DFT results

At the PBEsol on HSE06 geometries level, interstitial H in rutile TiO2 in P42/mnm (charge 0, spin 1/2, about C1 symmetry, nucleus: Ti with 6 O at 1.90 to 2.01 Å, 3.56 Å from the atom with the most spin) (remark: hardly checked against measurements for such a metal; the orbital term is left out, and may be large) shows an axial ⁴⁷Ti hyperfine coupling b (A∥ = a + 2b) of -0.48 MHz.